Calculations on MoO2Cl2 adsorbed on a full inhibitor layer of dichlorodimethylsilane (bound by SiMe2Cl2 + H* → SiC2H6Cl* + HCl; 2.8 per nm²) on amorphous SiO2 surface with an OH density of 4.1 nm⁻² (at a gas pressure of 10 Pa, in a 1.45 nm² simulation cell) with transition-state theory on ωB97M-V//r²SCAN+rVV10 (remark: not checked against measurements; one patch of a glass that a learned potential made; the slab has a lower form; with estimated vibrations) yield a log10(θ) at adsorption-desorption equilibrium for the intact molecule, 400 °C, reactions ignored of -9.8.
With transition-state theory on rev-vdW-DF2//r²SCAN+rVV10, we obtain for pentakis(dimethylamido)tantalum adsorbed on a full inhibitor layer of acetic acid (bound by AcOH → C2H3O2* + ½ H2; 7.4 per nm²) on bare W(110) slab (at a gas pressure of 10 Pa, in a 1.48 nm² simulation cell) (remark: not checked against measurements; with estimated vibrations) a log10(θ) at adsorption-desorption equilibrium for the intact molecule, 250 °C, reactions ignored of -11.5.
With transition-state theory on r²SCAN+rVV10, we obtain for RuO4 adsorbed on a full inhibitor layer of aniline (bound by aniline → C6H6N* + ½ H2; 1.9 per nm²) on bare Ru(0001) (1.57 nm² cell, gas at 10 Pa) (remark: not checked against measurements; with estimated vibrations) a log10(θ) at adsorption-desorption equilibrium for the intact molecule, 250 °C, reactions ignored of 0.0.
Calculations on trimethylindium adsorbed on amorphous HfO2 with 6.7 OH per nm² (1.19 nm² cell, gas at 10 Pa) with transition-state theory on optB88-vdW//r²SCAN+rVV10 (remark: not checked against measurements; one patch of a glass that a learned potential made) yield a log10(θ) at adsorption-desorption equilibrium for the intact molecule, 250 °C, reactions ignored of -3.8.
With transition-state theory on rev-vdW-DF2//r²SCAN+rVV10, we obtain for 1,2-ethanedithiol adsorbed on bare Cu(111) slab (at a gas pressure of 10 Pa, in a 0.88 nm² simulation cell) (remark: this method missed its lab check on desorption) a log10(θ) at adsorption-desorption equilibrium for the intact molecule, 250 °C, reactions ignored of -4.6.
With transition-state theory on rev-vdW-DF2//r²SCAN+rVV10, we obtain for (dimethylamino)trimethylsilane adsorbed on β-Si3N4(0001) with 6.0 Si-H/nm² and 6.0 NH/nm² (at a gas pressure of 10 Pa, in a 1.50 nm² simulation cell) (remark: not checked against measurements) a log10(θ) at adsorption-desorption equilibrium for the intact molecule, 250 °C, reactions ignored of -9.2.
With transition-state theory on optB88-vdW//r²SCAN+rVV10, we obtain for tetrakis(dimethylamido)hafnium adsorbed on a full inhibitor layer of acetic acid (bound by AcOH + OH* → C2H3O2* + H2O; 5.4 per nm²), less one molecule per cell, on amorphous Al2O3 surface with an OH density of 7.2 nm⁻² (at a gas pressure of 10 Pa, in a 1.11 nm² simulation cell) (remark: not checked against measurements; one patch of a glass that a learned potential made; the reference layer relaxed to a lower form; the slab has a lower form; with estimated vibrations) a log10(θ) at adsorption-desorption equilibrium for the intact molecule, 250 °C, reactions ignored of -8.1.
With transition-state theory on r²SCAN+rVV10, we obtain for tetrakis(dimethylamido)hafnium adsorbed on a full inhibitor layer of bis(dimethylamino)dimethylsilane (bound by SiMe2(NMe2)2 → SiC6H17N2* + ½ H2; 2.0 per nm²) on bare Mo(110) slab (at a gas pressure of 10 Pa, in a 1.54 nm² simulation cell) (remark: not checked against measurements; with estimated vibrations) a log10(θ) at adsorption-desorption equilibrium for the intact molecule, 250 °C, reactions ignored of -9.6.
Calculations on bis(ethylcyclopentadienyl)ruthenium adsorbed on a full inhibitor layer of butylamine (bound by BuNH2 → C4H10N* + ½ H2; 5.6 per nm²), less one molecule per cell, on clean TiN(100) surface (at a gas pressure of 10 Pa, in a 1.78 nm² simulation cell) with transition-state theory on rev-vdW-DF2//r²SCAN+rVV10 (remark: not checked against measurements; with estimated vibrations) yield a log10(θ) at adsorption-desorption equilibrium for the intact molecule, 250 °C, reactions ignored of -7.7.